Calculated properties

a free-standing (011) film of 8 cation layers cut from polar orthorhombic (Pca21) Hf0.5Zr0.5O2, polar axis c, Hf and Zr in alternate planes, with 1 × (O²⁻ added on the positive face and O²⁻ taken off on the negative face) per 37 Å² cell / r2SCAN+rVV10 (remark: not checked against measurements; it may have no barrier to the lower form; only metastable) / average Bader charge per cation in cation layer 7 from the P+ surface 2.65 e / average Bader charge per cation in cation layer 8 from the P+ surface 2.59 e